Computed values

When I41/amd Sn(110) on Im-3m Fe(110) is calculated with r2SCAN+rVV10, the work of separation is 2.58 J/m², the shortest distance across is 2.58 Å and the contact potential is -0.503 eV. We ran r2SCAN+rVV10 on a cubic ErMg(110)/tetragonal Cu₂ZnGeS₄(110) junction, lattice match 2 (remark: this method failed a lab check: work of separation) and found that its work of separation is 2.73 J/m².